Calculated properties

optB86b-vdW predicts that L12 Cu₃Ag has a density of states within about 0.2 eV of the Fermi level of 0.308 states/eV per atom, a shear modulus (Hill average) of 45.58 GPa, a Young's modulus (Hill average) of 122.9 GPa, an elastic constant C11 of 167.8 GPa, an elastic constant C12 of 118.9 GPa and an elastic constant C44 of 69.10 GPa.

HSE06 predicts that HfZrSbAs in P3̄m1 (remark: doubtful: it includes the strain energy of another functional's geometry) has an energy relative to the P-6m2 order of 1.377 meV/atom.

PBEsol predicts that Ge₂Si₇C₃ in Cm has an energy of formation of 0.26 eV per atom.

LDA gives Hg₃SeTe₂ in I4̄m2 (strained +1.2% in shear between [100] and [001]) an energy relative to the unstrained cell of 0.287 meV/atom and a shear stress of 0.244 GPa.

MACE-MPA-0 (machine-learned potential) predicts that HfZrIr₂Co₂Cd₂ in P4̄m2 (remark: without LO-TO splitting) has a top optical phonon of 205 cm⁻¹.

r²SCAN+D3(BJ) predicts that C5H9NO3S in P1 (at 1.5 GPa) (remark: doubtful: two programs disagree under rVV10) has a shortest distance from O to its first shell of neighbours of 1.051 Å.

r²SCAN predicts that Sr₃MoO₆ in P2₁/c (8 GPa) has a volume of 13.9 Å³ per atom.

MACE-MPA-0 (machine-learned potential) gives Na₆PO₅Br in F4̄3m a volume of 16.6 Å³ per atom.

r²SCAN gives Ni₆Pd₂Sn₃Sb in Pmm2 a volume of 16.1 Å³ per atom.

PBEsol gives BaSrTe₂O₈ in P3̄m1 a mean electron mass of 0.51 electron masses.

LDA gives YCuC in P4₂/mmc a density of states within about 0.2 eV of the Fermi level of 0.307 states/eV per atom.

r²SCAN predicts that CsLaOTe in R3m has a volume of 30.3 Å³ per atom.

PET-OMat-S (machine-learned potential) gives Hf5TiC4N2 in C2/m a volume of 11.9 Å³ per atom.

PBEsol gives TaGeW₂Si₂ in Amm2 (20 GPa) a density of states within about 0.2 eV of the Fermi level of 0.544 states/eV per atom.

r²SCAN predicts that Mg₂SnSi₂O₈ in C2/m has a volume of 10.1 Å³ per atom.

PBEsol gives AuSn₂Sb₃ in Cc a density of states within about 0.4 eV of the Fermi level of 0.201 states/eV per atom.